First-principles data

| Compound | Case | Functional | Remark | Al 2p3/2 chemical shift referenced to the substrate's own Al 2p3/2 line [eV] |
|---|---|---|---|---|
| non-crystalline Al2O3 carrying 7.2 fluorine atoms per nm² of surface | surface Al atom (bonded to 4 O; 2.7 Å below the surface's top heavy atom) | HSE06 ΔSCF on r2SCAN+rVV10 geometries | its lab check passed, but had no case like this; one small patch, and a learned potential made the glass; the surface is metastable, as it has a lower form | 0.34 |